Calculated properties

ScZn2Ga2 (I4/mmm) | MACE-MPA-0 (machine-learned potential) (remark: without LO-TO splitting) | highest phonon wavenumber at q = 0 (without LO–TO splitting): 269 cm-1
tetragonal Ta₄MoCr (P4/mmm, tetragonal), (1 1 0) slab, 6.7 Å film | PET-OMat-S (machine-learned potential) | specific surface energy: 2.48 J m⁻²
rhombohedral InGa₂Al₃Sb₆ (R3, rhombohedral) | PET-OMAD-S+D3(BJ) (machine-learned potential) | V/N: 28.7 Å³ per atom
monoclinic Fe₃Co₂Ni₇ (C2, monoclinic), (0 0 1) slab, 18.1 Å film | BEEF-vdW (remark: doubtful: it includes the strain energy of another functional's geometry) | specific surface energy: 2.16 J m⁻²
Au3Ag7In2 (P2/m), Zn substituting for In, 1 in 4 | DFT-HSE06 | density of states within about 0.4 eV of the Fermi energy: 0.238 states/eV per atom
ZrGa2Al3 (C2/c), (001) surface, 3.9 Å film | HSE12s | vacuum work function: 4.46 eV
tetragonal ScCoC₂ (P4/nmm, tetragonal), (1 0 0) slab, 8.3 Å film | DFT-PBEsol | density of states within about 0.2 eV of the Fermi energy: 0.341 states/eV per atom
ZrNbW4Cr2N4 (I4mm) | DFT-PBEsol | V/N: 11.6 Å³ per atom
TiMn2Ga3 (Cmmm), (100) surface, 7.6 Å film | PBEsol+DMFT | calculated electronic band gap: 0.00 eV
LaY3Ga4 (P4/mmm) | DFT-HSE06 | density of states within about 0.4 eV of the Fermi energy: 0.371 states/eV per atom
tetragonal RhNi (I4₁/amd, tetragonal), (1 0 0) slab, 5.4 Å film | DFT-PBEsol (remark: doubtful) | magnetic moment per atom: 0.38 μB/atom
tetragonal SrTiIr (P4/nmm, tetragonal), Mo substituting for Ti (Mo(Ti)), 1 in 8 | DFT-HSE06 | density of states within about 0.4 eV of the Fermi energy: 0.690 states/eV per atom
ZrNbSe2Te2 (P2/m), Bi substituting for Te, 1 in 8 | HSE06+D3(BJ) (remark: doubtful: the cells may differ in a second way, such as a distortion that only some of them made, so their differences needn't come from the stated change) | energy of substitution: 1.22 eV
monoclinic RuPS (P2₁/c, monoclinic), (1 0 0) slab, 5.3 Å film | DFT-r2SCAN | electron affinity: 4.88 eV
ilmenite-type zinc metasilicate, In substituting for Si (In(Si)), 1 in 8 | DFT-r2SCAN | net magnetic moment of the simulation cell (spin only): 1 Bohr magnetons | maximum spin magnetic moment on a single atom: 0.101 Bohr magnetons
tetragonal Sc₂HfIn (P4/mmm, tetragonal), Cd substituting for Sc (Cd(Sc)), 1 in 16 | DFT-PBEsol | lattice parameter a: 3.242 Å | unit-cell parameter c: 8.346 Å | average nearest-neighbor distance at the 12-coordinate dopant site: 3.151 Å | ΔV_atom/V_atom: -0.222 %